SevenNet-0 (machine-learned potential) gives the (1 1 0) tetragonal Hf₂VC₃ surface [I4/mmm] (4.5 Å slab) a surface energy of 1.30 J/m2. r2SCAN meta-GGA gives the (1 0 0) orthorhombic CsO₂Cl surface [Cmcm] (6.5 Å slab) a surface energy of 0.22 J/m2. HISS predicts that the (010) surface of K2AgAuS2 [C2/m] (9.5 Å film) (remark: doubtful: it includes the strain energy of another functional's geometry) has a surface energy of 0.18 J/m2. BEEF-vdW gives the (112̄0) hexagonal Hf₂CSb surface [P6₃/mmc] (5.1 Å slab) (remark: doubtful: it includes the strain energy of another functional's geometry) a surface energy of 1.85 J/m2. DFT (PBEsol) predicts that the (0 0 1) orthorhombic Pd₆CuAl₂ surface [Fmmm] (12.1 Å slab) has a surface energy of 1.77 J/m2. r2SCAN meta-GGA predicts that the (11-20) surface of Co [P6/mmm] (9.7 Å film) (remark: doubtful: it includes the strain energy of another functional's geometry) has a surface energy of 2.28 J/m2. As measured, Co (Fm-3m) has a mean surface energy of 1.95 J/m² (solid at melting point). HSE06 hybrid DFT predicts that the (101̄0) hexagonal CoNiGe surface [P6̄2m] (22.8 Å slab) (remark: doubtful: it includes the strain energy of another functional's geometry) has a surface energy of -2.04 J/m2. r2SCAN+rVV10 gives the (0 0 1) tetragonal IrNi surface [I4₁/amd] (11.2 Å slab) (remark: doubtful: it includes the strain energy of another functional's geometry) a surface energy of 3.51 J/m2. r2SCAN meta-GGA gives the (1 1 0) orthorhombic W₂PtPd₃ surface [Pmm2] (6.8 Å slab) a surface energy of 2.19 J/m2. EAM (force field) gives the (0 1 0) monoclinic CoPt₂Ni₃ surface [Cm] (7.9 Å slab) a surface energy of 2.52 J/m2. DFT-LDA predicts that the (101̄0) trigonal BaMnP₂S₈ surface [P3̄] (10.0 Å slab) (remark: doubtful: it includes the strain energy of another functional's geometry) has a surface energy of 0.68 J/m2. MACE-MPA-0 (machine-learned potential) gives the (1 1 0) half-Heusler ScNiBi surface (10.9 Å slab) a surface energy of 1.06 J/m2. TM gives the (0 0 1) orthorhombic Au₃Cu₂ surface [Immm] (15.0 Å slab) (remark: doubtful: it includes the strain energy of another functional's geometry) a surface energy of 1.51 J/m2. Experiment gives Cu0.4Au0.6 (alloy) a mean surface energy of 0.91 J/m² (1123 K). LDA (VWN) predicts that the (111) surface of HoIn3 [Pm-3m] (5.3 Å film) (remark: doubtful: it includes the strain energy of another functional's geometry) has a surface energy of 0.90 J/m2. SevenNet-l3i5 (machine-learned potential) gives the (1 0 1) tetragonal Co₂PtNi₂Al₅ surface [P4/mmm] (5.5 Å slab) a surface energy of 1.92 J/m2. r2SCAN meta-GGA gives the (112̄0) hexagonal CoCuSn₂ surface [P6̄m2] (10.0 Å slab) (remark: doubtful) a surface energy of 1.01 J/m2. DFT (PBEsol) predicts that the (1 1 0) orthorhombic CsRbTe₃ surface [Cmc2₁] (6.8 Å slab) has a surface energy of 0.17 J/m2. HSE06 hybrid DFT predicts that the (100) surface of MgAg2SiS4 [I-42m] (11.0 Å film) has a surface energy of 0.66 J/m2. r2SCAN meta-GGA gives the (112̄0) rhombohedral TiCoSi₄ surface [R3̄m] (3.6 Å slab) a surface energy of 1.64 J/m2. r2SCAN meta-GGA gives the (0 0 1) orthorhombic La₂Sb surface [Pnma] (21.0 Å slab) a surface energy of 0.84 J/m2. PET-OMat-S (machine-learned potential) gives the (101̄0) hexagonal La₃Rh₂NiSn₃ surface [P6̄2m] (12.9 Å slab) a surface energy of 0.91 J/m2. vdW-DF2 predicts that the (1 1 0) tetragonal Sc₄Rh₅In surface [P4/mmm] (9.1 Å slab) (remark: doubtful: it includes the strain energy of another functional's geometry) has a surface energy of 1.13 J/m2. PET-OMAD-S (machine-learned potential) predicts that the (1 1 0) tetragonal WRhPt surface [I4mm] (7.8 Å slab) has a surface energy of 2.83 J/m2. DFT (PBEsol) predicts that the (101̄0) rhombohedral ScPd₄Ga₂Al surface [R3̄m] (6.3 Å slab) has a surface energy of 1.53 J/m2. HISS gives the (11-20) surface of Na2Ta2SeS3 [P3m1] (6.8 Å film) (remark: doubtful: it includes the strain energy of another functional's geometry) a surface energy of 1.27 J/m2. r2SCAN+SOC gives the (1 0 0) tetragonal Pt₂CuGa surface [I4/mmm] (6.0 Å slab) a surface energy of 1.79 J/m2. DFT (PBEsol) gives the (100) surface of YbRu2Ge2 [I4/mmm] (8.4 Å film) a surface energy of 1.97 J/m2. HSE06 hybrid DFT gives the (112̄0) hexagonal Ti₄C₂PSe surface [P6̄m2] (4.8 Å slab) (remark: doubtful: it includes the strain energy of another functional's geometry) a surface energy of 2.26 J/m2. DFT-LDA predicts that the (0 1 0) orthorhombic Ni₂GeSi surface [Pmc2₁] (16.9 Å slab) (remark: doubtful: it includes the strain energy of another functional's geometry) has a surface energy of 2.50 J/m2. DFT (PBEsol) gives the (101̄0) hexagonal MgS surface [P6₃mc] (10.4 Å slab) a surface energy of 0.92 J/m2. SevenNet-0 (machine-learned potential) predicts that the (1 0 0) tetragonal SrNi₂Ga₂ surface [I4/mmm] (12.4 Å slab) has a surface energy of 0.80 J/m2. DFT (PBEsol) predicts that the (112̄0) trigonal Ca₂Ni₃CuSi₂ surface [P3m1] (9.9 Å slab) has a surface energy of 1.56 J/m2.